Computed values

scalar-relativistic r2SCAN gives an isolated neutral Ar–Os atom pair (different orbitals for different spins, lowest state found) an expectation value of S² (1.3 Å apart) of 2.01, an expectation value of S² (1.4 Å apart) of 2.02, an expectation value of S² (1.5 Å apart) of 2.02, an expectation value of S² (1.6 Å apart) of 2.01, an expectation value of S² (1.8 Å apart) of 2.07 and an expectation value of S² (2 Å apart) of 6.01.
transition-state theory with Eckart tunneling on r2SCAN-D4//ωB97X-D3(BJ) gives gas-phase ligand exchange between Si(CH₃)₄ and AlH₃ to form SiH(CH₃)₃ and AlH₂(CH₃) (remark: not checked against measurements) a log10 of the rate constant in cm³ molecule⁻¹ s⁻¹ (100 °C, high-pressure limit) of -24.3, a log10 of the rate constant in cm³ molecule⁻¹ s⁻¹ (200 °C, high-pressure limit) of -22.0, a log10 of the rate constant in cm³ molecule⁻¹ s⁻¹ (300 °C, high-pressure limit) of -20.5 and a log10 of the rate constant in cm³ molecule⁻¹ s⁻¹ (400 °C, high-pressure limit) of -19.5.
HSE06 gives the N–vacancy complex (N_{O}–V_{Al}) in α-Al₂O₃ (energetically preferred configuration in each charge state) (remark: the supercell may bias an open shell's anisotropy; not checked against measurements) a lowest principal value of the elastic dipole (positive if it expands the crystal) (charge -1, Fermi level at the valence band top) of -3.2 eV, a middle principal value of the elastic dipole (positive if it expands the crystal) (charge -1, Fermi level at the valence band top) of 7.4 eV and a highest principal value of the elastic dipole (positive if it expands the crystal) (charge -1, Fermi level at the valence band top) of 16.1 eV.
r2SCAN+rVV10 predicts that the reaction Al-O + H2O → Al-OH + H-O of one molecule with one Al-O bond in amorphous HfAl₂O₅ network (at one 1.73 Å bond picked for a low transition state and for a low product, with the attacked Al bonded to 4 O, and the leaving O to 3 Al at angles of 116° and 125° to the bond, in the product) (remark: a learned potential made the glass; other bonds change too; the molecule falls apart with next to no barrier; the attacked bond doesn't fully break) has a Bader charge of the attacked Al of 2.51 e, a Bader charge of the leaving O of -1.49 e, a Bader charge of the molecule's O of -1.45 e and a Bader charge of the transferred H of 0.62 e.
r2SCAN+rVV10 gives a single molybdenum adatom on W(110) whose surface layer is a quarter Pt (remark: the added element's arrangement is assumed) an energy change on exchange with a surface atom of -1.223 eV.
PBEsol on HSE06 geometries gives an O vacancy with added 2 F (charge 0; 0.8 Å into the amorphous Al2O3 from the interface; nearest its centre are F at 0.9 Å, Al at 1.7 Å and F at 1.8 Å) in a stack of a-Al₂O₃/bixbyite In₂O₃(001) (remark: atoms' shifts narrowly missed their lab check; one small model of the interface; includes a wider rearrangement of the stack) an initial-state In 3d binding-energy shift caused by the defect (one atom 2.8 Å from the defect's centre) of -0.01 eV, an initial-state O 1s binding-energy shift caused by the defect (one atom 2.9 Å from the defect's centre) of -0.09 eV, an initial-state Al 2p binding-energy shift caused by the defect (one atom 3.1 Å from the defect's centre, the lower in value of 2 sorts there) of -0.14 eV, an initial-state Al 2p binding-energy shift caused by the defect (one atom 3.1 Å from the defect's centre, the higher in value of 2 sorts there) of 0.23 eV, an initial-state O 1s binding-energy shift caused by the defect (one atom 3.1 Å from the defect's centre) of 0.06 eV and an initial-state Al 2p binding-energy shift caused by the defect (one atom 3.2 Å from the defect's centre) of 0.05 eV.
transition-state theory on r2SCAN+rVV10 gives the reaction [C4H9S]* + Ru(EtCp)2 → EtCp* + [C4H9S]Ru(EtCp) (Ru(EtCp)2 = bis(ethylcyclopentadienyl)ruthenium) at a full inhibitor layer of butanethiol (bound by BuSH + OH* → C4H9S* + H2O; 3.3 per nm²), less one molecule per cell, on amorphous HfO2 with 6.7 OH per nm² (1.19 nm² cell, gas at 10 Pa) (remark: not checked against measurements; a lower path may exist; from a constrained structure, not a true saddle; one patch of a glass that a learned potential made; the constraint may raise the top; the separated products may be too high; the true top may be higher; with estimated vibrations) a log10 of the net rate per site in s⁻¹, ignoring competing reactions (150 °C) of -36.3, a log10 of the net rate per site in s⁻¹, ignoring competing reactions (250 °C) of -29.7 and a log10 of the net rate per site in s⁻¹, ignoring competing reactions (350 °C) of -25.2.
LAK on r2SCAN geometries gives an O atom (bonded to 4 In at 2.18 to 2.30 Å) in amorphous In-Zn mixed oxide with a molar In-to-Zn ratio of 2:1 (pristine structure from quench run 1) (remark: such values missed their lab check; a learned potential made the glass) a quadrupole coupling C_Q of ¹⁷O of -1.71 MHz.
r2SCAN-D4//ωB97X-D3(BJ) gives the gas-phase protolysis SiHCl3 + HCOOH → SiHCl2OCHO + HCl a reaction enthalpy at 298 K of 5.0 kJ/mol.
ωB97M-V//ωB97X-D3(BJ) gives the gas-phase insertion Si(CH3)3(N(CH3)2) + SiH2 → CH3N(CH3)Si(CH3)2SiH2CH3 a Eckart tunneling factor at the highest transition state (100 °C) of 1.1, a Eckart tunneling factor at the highest transition state (200 °C) of 1, a Eckart tunneling factor at the highest transition state (300 °C) of 1 and a Eckart tunneling factor at the highest transition state (400 °C) of 1.
r2SCAN+rVV10 gives the removal of one surface atom as H2O(g) on HCl-adsorbed a-InGaZnO₄ (1.7 HCl/nm², initially bare surface) (periodic surface cell, 1.16 nm² in area) (remark: not checked against measurements; a rebuilt layer, which a real surface needn't reach; an upper bound; one patch of a glass that a learned potential made) a removal energy (at the easiest site found, with any ligands taken from the surface) of 2.39 eV.
rev-vdW-DF2 gives H* on Ru(0001) with 7.9 pre-adsorbed H* per nm² (slab area 1.02 × 10⁻¹⁴ cm² per cell) a net Bader charge on the adsorbate of -0.23 e, a work function change on adsorption of 0.00 eV and a highest harmonic wavenumber of the adsorbate of 1109 cm-1.
r2SCAN-D4//PBE0-D3(BJ) predicts that the gas-phase reaction Sr(NEtMe)2 → Sr(NEtMe) + NEtMe (remark: not checked against measurements) has a bond dissociation enthalpy at 298 K of 238.3 kJ/mol.
r2SCAN+rVV10 predicts that Sn_4/W₂N(001), tetragonal β-Mo₂N prototype, unterminated (adsorption only, no surface reaction) (remark: this method missed its lab check; the slab's magnetism may be an artefact; the surface is metastable, as it has a lower form) has an energy of the heaped or upright form less the flat-lying form of 1.13 eV.
r2SCAN gives the Cu–vacancy complex (Cu_{Zn}–V_{Zn}) in ZnO (energetically preferred configuration in each charge state) (remark: not checked against measurements) a lowest principal value of the elastic dipole (positive if it expands the crystal) (charge -1, Fermi level at the valence band top) of -2.2 eV, a middle principal value of the elastic dipole (positive if it expands the crystal) (charge -1, Fermi level at the valence band top) of -2.0 eV and a highest principal value of the elastic dipole (positive if it expands the crystal) (charge -1, Fermi level at the valence band top) of -0.4 eV.
r2SCAN+rVV10 gives wurtzite GaN with 16.7% Mg and 16.7% Zr on the cation sublattice ((0001) film, in-plane biaxial strain -2%, a single quasi-random Ga₃₂Mg₈Zr₈N₄₈ configuration) a mean Born effective charge of N (perpendicular to c) of -2.74 e and a mean Born effective charge of N (along c) of -2.89 e.